{"formula": "Zn5In2Te8", "sg": "I-4m2", "case": "(100) surface", "xc": "r2SCAN+rVV10", "surface energy σ [J/m^2]": 0.4}
{"formula": "Ag4 Ba4 Si2 Te9", "sg": "No. 55", "xc": "DFT-r2SCAN", "mean atomic volume [Å³/atom]": 33}
{"formula": "Pd3 Se4", "sg": "No. 227", "xc": "DFT-r2SCAN", "bulk modulus [GPa]": 96}
{"formula": "(0001)-oriented Pd3 Sc2 Sn1 surface", "sg": "No. 164", "xc": "DFT-r2SCAN", "r2SCAN molecular adsorption energy of CH4 [eV]": -0.10}
{"formula": "Au3 Ce1 Pt2", "sg": "No. 191", "xc": "DFT-r2SCAN", "ρ_calc [g/cc]": 15.65, "decomposition energy (negative if stable) [meV per atom]": 86, "cohesive energy of the solid [eV/atom]": 4.85, "density of states at the Fermi energy [per eV per atom]": 0.23}
{"formula": "α-RbN3", "xc": "HSEsol", "mean atomic volume [Å³/atom]": 18}
{"formula": "Mo2 Ni3 O11 Se1", "sg": "No. 2", "xc": "r2SCAN+U", "remark": "the magnetic order is undecided", "magnetic moment per atom [μB per atom]": 0.4}
{"formula": "Fe4Co5", "sg": "I4/mmm", "xc": "r2SCAN+rVV10", "area-averaged γ of the equilibrium crystal shape (ECS) [J/m^2]": 3.10, "flatness of the crystal's equilibrium form": 1.03, "equilibrium crystal shape (ECS) elongation": 1, "energy of formation for a particle 5 nanometres in size [eV/atom]": 0.077}
{"formula": "Bi1 Te2 Y3", "sg": "No. 71", "case": "temperature: 1200", "xc": "PET-MAD, by classical dynamics", "mean linear thermal expansion coefficient from 300 to 1200 K by molecular dynamics with a universal interatomic potential [ppm/°C]": 15.5}
{"formula": "(31-42)-oriented O12 Ti6 V1 surface", "sg": "No. 148", "xc": "DFT-r2SCAN", "surface energy σ [J/m^2]": 1.1}
{"formula": "(10-11)-oriented Ga2 Sr1 surface", "sg": "No. 191", "xc": "r2SCAN+rVV10", "surface energy σ [J/m^2]": 1.0}
{"formula": "Cr2SiO4", "sg": "Fddd", "xc": "DFT-r2SCAN", "formation enthalpy [eV/atom]": -2.4}
{"formula": "As1 Cu1 Se1", "sg": "No. 60", "case": "As_Se center", "xc": "the study of a defect in HSE06 (with r2SCAN's lattice and size correction)", "defect acceptor charge transition level (CTL) relative to EV from the HSE06 hybrid functional [eV]": 0.11, "deepest defect energy level above the VBM or below the CBM, whichever is closer (DFT-HSE06) [eV]": 0.11}
{"formula": "chalcopyrite LiInTe2", "xc": "r2SCAN+rVV10", "computed band-gap energy [eV]": 1.9, "observed": "band gap = 1.5 eV (tetragonal, direct)"}
{"formula": "Na1 Se8 V6", "sg": "No. 148", "xc": "r2SCAN+rVV10", "magnetic moment per atom [μB per atom]": 0.0}
{"formula": "Ni1 O4 Os1", "sg": "No. 65", "xc": "DFT-r2SCAN", "formation enthalpy [eV/atom]": -1.2}